Calculations on gaseous WHCl4⁺ (singlet, cation of: tetrachlorohydridotungsten) with ωB97X-D3(BJ) yield a W-H distance of 1.656 Å, a shortest W-Cl distance (center to ligand) of 2.176 Å, a longest W-Cl distance (center to ligand) of 2.208 Å, a smallest Cl-W-Cl angle of 98 degrees, a largest Cl-W-Cl angle of 149 degrees and a smallest Cl-W-H angle of 74 degrees.
With ωB97X-D3(BJ), we obtain for the transition state of the gas-phase protolysis WH2Cp2 + HCl → WHCp2Cl + H2 (singlet path) a W-H distance (breaking bond) of 2.34 Å, a W-H Mayer bond order (breaking bond) of 0.18, a H-Cl distance (breaking bond) of 2.19 Å, a H-Cl Mayer bond order (breaking bond) of 0.05, a W-Cl distance (forming bond) of 3.13 Å and a W-Cl Mayer bond order (forming bond) of 0.46.
With ωB97X-D3(BJ), we obtain for WCl6 + SiH(CH3)3 → WHCl5 + SiCl(CH3)3 (gas-phase ligand exchange) a W-H distance (new bond in the first product) of 1.65 Å, a W-H Mayer bond order (new bond in the first product) of 0.87, a Hirshfeld charge on the W in the first product of 0.53 e, a Si-Cl distance (new bond in the second product) of 2.08 Å, a Si-Cl Mayer bond order (new bond in the second product) of 1.09 and a Hirshfeld charge on the Si in the second product of 0.39 e.
Calculations on gaseous WHCl2⁻ (quintet, anion of: dichlorohydridotungsten) with ωB97X-D3(BJ) yield a W-H distance of 1.733 Å, a shortest W-Cl distance (center to ligand) of 2.395 Å, a longest W-Cl distance (center to ligand) of 2.408 Å, a Cl-W-Cl angle of 149 degrees, a smallest Cl-W-H angle of 94 degrees and a largest Cl-W-H angle of 117 degrees.
Calculations on gaseous WHCl⁻ (sextet, anion of: chlorohydridotungsten) with ωB97X-D3(BJ) yield a W-H distance of 1.827 Å, a W-Cl distance of 2.463 Å and a Cl-W-H angle of 180 degrees.
Calculations on the gas-phase protolysis WH2Cp2 + HI → WHCp2I + H2 with ωB97X-D3(BJ) yield a W-H distance (reacting bond in the first reactant) of 1.70 Å, a W-H Mayer bond order (reacting bond in the first reactant) of 0.90, a Hirshfeld charge on the W in the first reactant of 0.17 e, a H-I distance (reacting bond in the second reactant) of 1.61 Å and a H-I Mayer bond order (reacting bond in the second reactant) of 0.99.
Calculations on gaseous WHCl5 with PBE0-D3(BJ) yield a W-H distance (centre to ligand) of 1.655 Å, a shortest W-Cl distance (centre to ligand) of 2.249 Å, a longest W-Cl distance (centre to ligand) of 2.290 Å, an intrinsic atomic orbital charge on the central W of 1.23 e and a Bader charge on the central W of 2.37 e.
Calculations on the gas-phase abstraction WH2Cp2 + NH2 → WHCp2 + NH3 with ωB97X-D3(BJ) yield a W-H distance (reacting bond in the first reactant) of 1.70 Å, a W-H Mayer bond order (reacting bond in the first reactant) of 0.90 and a Hirshfeld charge on the W in the first reactant of 0.17 e.
With ωB97X-D3(BJ), we obtain for the gas-phase reaction WCl5 + SiH(NH2)3 → WHCl4 + SiCl(NH2)3 (second reactant: a molecular model of a hydride on nitride; surface modeled: silicon nitride) a W-H distance (new bond in the first product) of 1.68 Å, a W-H Mayer bond order (new bond in the first product) of 0.93, a Hirshfeld charge on the W in the first product of 0.49 e, a Si-Cl distance (new bond in the second product) of 2.07 Å, a Si-Cl Mayer bond order (new bond in the second product) of 1.10 and a Hirshfeld charge on the Si in the second product of 0.44 e.
Calculations on gaseous WH2Cl2⁺ (doublet, cation of: dichlorodihydridotungsten) with ωB97X-D3(BJ) yield a W-H distance (center to ligand) of 1.671 Å, a W-Cl distance (center to ligand) of 2.156 Å, a Cl-W-Cl angle of 135 degrees, a smallest Cl-W-H angle of 104 degrees, a largest Cl-W-H angle of 105 degrees and a H-W-H angle of 98 degrees.
Calculations on gaseous WHF4⁻ (triplet, anion of: tetrafluorohydridotungsten) with ωB97X-D3(BJ) yield a W-H distance of 1.682 Å, a W-F distance (center to ligand) of 1.945 Å, a smallest F-W-F angle of 89 degrees, a largest F-W-F angle of 168 degrees, a smallest F-W-H angle of 96 degrees and a largest F-W-H angle of 97 degrees.
With ωB97X-D3(BJ), we obtain for gaseous WH2Cl⁺ (triplet, cation of: chlorodihydridotungsten) a W-H distance (center to ligand) of 1.681 Å, a W-Cl distance of 2.144 Å, a Cl-W-H angle of 111 degrees and a H-W-H angle of 114 degrees.
With ωB97X-D3(BJ), we obtain for gaseous WH2Cl4⁻ (doublet, anion of: tetrachlorodihydridotungsten) a W-H distance (center to ligand) of 1.666 Å, a shortest W-Cl distance (center to ligand) of 2.344 Å, a longest W-Cl distance (center to ligand) of 2.357 Å, a smallest Cl-W-Cl angle of 90 degrees, a largest Cl-W-Cl angle of 179 degrees and a smallest Cl-W-H angle of 80 degrees.
Calculations on the product complex of the gas-phase abstraction WH2Cp2 + H → WHCp2 + H2 (doublet) with ωB97X-D3(BJ) yield a W-H distance (bond that the reaction breaks) of 3.32 Å, a W-H Mayer bond order (bond that the reaction breaks) of 0.03, a H-H distance (bond that the reaction forms) of 0.76 Å and a H-H Mayer bond order (bond that the reaction forms) of 0.97.
Calculations on WCl6 + AlH3 → WHCl5 + AlH2Cl (gas-phase ligand exchange) with ωB97X-D3(BJ) yield a W-H distance (new bond in the first product) of 1.65 Å, a W-H Mayer bond order (new bond in the first product) of 0.87, a Hirshfeld charge on the W in the first product of 0.53 e, a Al-Cl distance (new bond in the second product) of 2.10 Å, a Al-Cl Mayer bond order (new bond in the second product) of 1.18 and a Hirshfeld charge on the Al in the second product of 0.52 e.
With ωB97X-D3(BJ), we obtain for the gas-phase silylation WH2Cp2 + SiH2Cl2 → WH(SiHCl2)Cp2 + H2 a W-H distance (reacting bond in the first reactant) of 1.70 Å, a W-H Mayer bond order (reacting bond in the first reactant) of 0.90, a Hirshfeld charge on the W in the first reactant of 0.17 e, a H-Si distance (reacting bond in the second reactant) of 1.47 Å and a H-Si Mayer bond order (reacting bond in the second reactant) of 0.94.
With ωB97X-D3(BJ), we obtain for gaseous WH2Cl2 (name: dichlorodihydridotungsten) a W-H distance (center to ligand) of 1.692 Å, a W-Cl distance (center to ligand) of 2.244 Å, a Cl-W-Cl angle of 121 degrees, a smallest Cl-W-H angle of 108 degrees, a largest Cl-W-H angle of 109 degrees and a H-W-H angle of 99 degrees.